First-principles data

| crystal | symmetry | system | method | remark | result |
|---|---|---|---|---|---|
| rhombohedral CeMgN2 | R-3m | - | r2SCAN | - | shear modulus of elasticity 61 GPa; modulus of elasticity in tension 159 GPa |
| CaY2BeO5 | P21/c | - | r2SCAN | - | ρ 5.00 g/cm³; energy above the lowest-energy combination of other phases 96 meV atom⁻¹; cohesive energy E_c 6.58 eV atom⁻¹ |
| Ti47CrIn16 | Cm | - | r2SCAN | - | site magnetic moment (max.) 3.37 μB; magnetisation μ_0M 0.02 T; magnitude of the spin polarization at the Fermi level 1 %; energy of the lowest non-ferromagnetic order relative to the ferromagnetic state 177 meV per magnetic atom |
| cubic Ba2ZnMoO6 | Fm-3m | - | HSE06 | - | calculated smallest direct gap 3.67 eV; calculated band gap including spin-orbit coupling 3.62 eV |
| orthorhombic Rb3GaSb2 (010) surface | Ibam | - | r²SCAN+rVV10 | - | ionization energy 2.4 eV |
| triclinic MgZr6N (010) surface | P-1 | - | r2SCAN | on (010), O next to Mg and Zr, H to Zr | H2O dissociation barrier relative to the adsorbed molecule at the r2SCAN level 0.13 eV; adsorption energy ΔE_ads of H2O dissociated into neighboring fragments, calculated with r2SCAN -3.22 eV; r2SCAN transition-state energy for H2O dissociation -0.897 eV |
| triclinic RuZn8Ge7As12P4 | P1 | - | r2SCAN | - | net magnetic moment μ 0.0 μB per atom |
| orthorhombic Mg2GaSbN4 | Pmn21 | - | r²SCAN+rVV10 | - | net magnetic moment μ 0.0 μB per atom |
| cubic Sc3Ni6Ge2 | Im-3m | - | r2SCAN | - | bulk elastic modulus 138 GPa |
| trigonal Pt2AlTe6 | P-31m | - | r²SCAN+D4 | - | shear modulus of elasticity 17 GPa; modulus of elasticity in tension 43 GPa |
| monoclinic LiNb7O12 | P21/c | - | r2SCAN | - | bulk elastic modulus 154 GPa |
| Zn16Si16Sb31N | P1 | no spin | HSEsol | - | ρ 5.22 g/cm³ |
| FeTa2S6 | P-31m | - | r2SCAN | - | average volume per atom 21 Å³ per atom |
| cubic Ca7Ce8Re8CdH48 | F-43m | - | r²SCAN+U | - | shear modulus of elasticity 41 GPa; modulus of elasticity in tension 105 GPa |
| CrZr7O16 | P1 | - | r2SCAN | the magnetic order is undecided | site magnetic moment (max.) 1.64 μB; magnetisation μ_0M 0.08 T; energy of the lowest non-ferromagnetic order relative to the ferromagnetic state 0.0 meV per magnetic atom |
| hexagonal Na6ZnO4 | P63mc | - | r²SCAN+rVV10 | - | net magnetic moment μ 0.0 μB per atom |
| Mg3MoO6 | R3 | - | r²SCAN+rVV10 | - | formation energy -2.7 eV atom⁻¹ |
| MgHgSe2 | P-4m2 | - | r²SCAN+rVV10 | - | formation energy -0.8 eV atom⁻¹ |
| cubic HfSe2 (100) surface | Fd-3m | - | r2SCAN | on (100), nearest to Hf and Se | energy barrier for dissociating gaseous H2 on the surface (r²SCAN) 0.822 eV; H2 dissociation barrier relative to the adsorbed molecule at the r2SCAN level 1.02 eV; r2SCAN transition-state energy for H2 dissociation 0.82 eV; adsorption energy ΔE_ads of H2 dissociated into neighboring fragments, calculated with r2SCAN 0.77 eV |
| cubic Mo24AuSi7 | Im-3 | - | r2SCAN | - | net magnetic moment μ 0.0 μB per atom |
| ScMg5 | Cmmm | - | r2SCAN | - | formation energy 0.0 eV atom⁻¹ |
| Sc5SiTe5 | C2/m | (101) surface | r2SCAN | - | surface energy per unit area 0.5 J/m^2 |
| monoclinic Zr5N2 (31-1) surface | C2/c | - | r²SCAN+rVV10 | - | surface energy per unit area 2.4 J/m^2 |
| cubic Cu3Ru4O12 (411) surface | Im-3 | - | r2SCAN | - | surface energy per unit area 1.6 J/m^2 |
| cubic In3Al5O12 | Ia-3d | - | HSE06+D3 | - | calculated E_gap 4.5 eV |
| triclinic Fe2B2O5 | P-1 | - | r²SCAN+U | - | ρ 3.88 g/cm³; energy above the lowest-energy combination of other phases 8 meV atom⁻¹ |
| monoclinic Co2Ge3 | C2/c | - | r2SCAN | - | calculated E_gap 0.0 eV |
| tetragonal TaWN (001) surface | P4/nmm | - | r2SCAN | - | surface energy per unit area 1.5 J/m^2 |
| rhombohedral Pd8Pt7RuF48 | R-3 | - | r²SCAN0 | the magnetic order is undecided | site magnetic moment (max.) 1.52 μB; magnetisation μ_0M 0.25 T |
| Zn3BeSe4 | I-42m | - | an optimally tuned hybrid (PBE-based) | - | optimally tuned α_SR 34.9 %; WF spread Ω for the orbital used to tune the hybrid 2.81 Å² |
| trigonal Hf2NbC3 | P-3m1 | - | r²SCAN+rVV10 | - | elongation ratio of the Wulff shape 1; equilibrium crystal shape (ECS) flatness 1; Wulff area fraction of the main facet family 100 %; weighted surface energy of the Wulff shape 1.99 J/m^2; E_f of a 5 nm nanoparticle -0.768 eV atom⁻¹; equilibrium crystal shape (ECS) sphericity Ψ 0.81 |
| tetragonal Ga2GeS (110) surface | I-42d | - | r²SCAN+rVV10 | - | E_vac − E_CBM (semilocal DFT) 3.97 eV; ionization energy (IE) calculated with a semilocal XC functional 5.22 eV |